Within GGA-PBEsol, TiW3 (space group R-3m, no. 166) (constrained to the W3Mo lattice) is found to have a mean distance to the nearest neighbour of 2.728 Å and a mean distance from the Ti site to its 8 nearest neighbours of 2.728 Å.